Task: estimate the PBEsol result for the (10$\bar{1}$0) CsSnBi surface (space group P6$_{3}$mc) (7.9 Å film).
Answer: work function Φ 3.19 eV

Task: estimate the LAK result for the (110) Ca$_{2}$AuBi surface (space group Fm$\bar{3}$m) (7.9 Å film) (remark: doubtful).
Answer: work function Φ 3.27 eV

Q: What does r2SCAN give for the (100) LaTi$_{2}$Ga$_{4}$ surface (space group I4/mmm) (3.4 Å film)?
A: The work function Φ is 4.49 eV.

Task: estimate the r2SCAN+D3(BJ)-ATM result for the (010) surface of MgAg5Ga6 (space group C2/m) (13.2 Å film).
Answer: work function Φ 4.36 eV

Q: What does r2SCAN give for a thin (10$\bar{1}$0)-oriented layer of TiTaAl (about 8 Å thick, with Ga for the outermost Al)?
A: The work function Φ is 3.98 eV.

Q: What does r2SCAN+D3(BJ)-ATM+SOC give for the (10$\bar{1}$0) La$_{6}$RhSn$_{2}$ surface (space group P$\bar{6}$2m) (7.3 Å film)?
A: The work function Φ is 2.57 eV.

Q: What does HSE06 give for the (100) Zr$_{4}$Zn$_{2}$S surface (space group C2/m) (4.4 Å film)?
A: The work function Φ is 3.48 eV.

Task: estimate the r2SCAN+SOC result for the (001) Zr$_{8}$Bi surface (space group I4/mmm) (4.2 Å film).
Answer: work function Φ 3.53 eV